First-principles data

r²SCAN predicts that In1 O8 Sc3 Zn2 (R$\bar{3}$m) has a static relative permittivity of 14.